compound	space group	functional	result
DyFe5P3	Pnma	DFT (r2SCAN)	cell volume per atom 13.3 A^3/atom
K2Ac2NpS6	C2/m	r2SCAN+rVV10 shifted to the HSE06 gap	n∞ 2.05; high-frequency relative permittivity 4.21; index of refraction n for 589 nm light 2.13; zero-frequency electronic birefringence Δn(0) 0.147; Δn(589 nm) 0.176; Abbe no. 17
MnNbF6	P-1	r2SCAN+U	electron effective mass along a direction 35° from the reciprocal axis c* 30 m₀; me* (30° from [001]) 45 m₀
La2CoAl8	P4/mmm	DFT (r2SCAN)	average interband ε₂ between 800 and 2500 nm 27